First-principles data

Compound	Space group	Method	Density of states within about 0.4 eV of the Fermi energy [states/eV per atom]
Ga4 In2 N4 P1 Sb1	Cm	SOGGA	0.198